Calculated properties

| compound | case | method | d(C–H) in the adsorbate [Å] | d(C–Si) in the adsorbate [Å] | d(Si–H) in the adsorbate [Å] |
|---|---|---|---|---|---|
| SiH3CH3 adsorbed on Ni/Si-terminated NiSi(111) precovered with 1.9 Me-amd per nm² | 1.54 nm² cell, Me-amd: N,N'-dimethylacetamidinate | rev-vdW-DF2 | 1.10 | 1.87 | 1.50 |